{"formula": "Zn4OF6", "sg": "P63mc", "xc": "r2SCAN", "E_f [eV atom⁻¹]": -2.32}
{"formula": "PtLiF5", "sg": "C2/c", "xc": "r2SCAN", "E_f [eV atom⁻¹]": -1.98}
{"formula": "CuSmO2", "sg": "R-3m", "xc": "r2SCAN", "E_f [eV atom⁻¹]": -2.50}
{"formula": "SnCaBa2Te4", "sg": "P2/m", "xc": "r²SCAN+rVV10", "E_f [eV atom⁻¹]": -1.56}
{"formula": "Mg5Pt", "sg": "Cmcm", "xc": "r2SCAN", "E_f [eV atom⁻¹]": -0.33}
{"formula": "FeRh2Ir8", "sg": "C2/m", "xc": "r2SCAN", "E_f [eV atom⁻¹]": -0.04}
{"formula": "Th2Cs2S5", "sg": "Cmce", "xc": "r²SCAN+rVV10", "E_f [eV atom⁻¹]": -2.09}
{"formula": "Rh3BSb", "sg": "P-1", "xc": "r2SCAN", "E_f [eV atom⁻¹]": -0.41}
{"formula": "TiNa3P3O9N", "sg": "P1", "xc": "r²SCAN+U", "E_f [eV atom⁻¹]": -2.48}
{"formula": "Cs2AcU3O12", "sg": "R-3m", "xc": "r2SCAN", "E_f [eV atom⁻¹]": -3.07}
{"formula": "PdF4", "sg": "P2/c", "xc": "r²SCAN+rVV10", "E_f [eV atom⁻¹]": -1.33}
{"formula": "TcIrLi4O6", "sg": "C2", "xc": "r2SCAN", "E_f [eV atom⁻¹]": -1.78}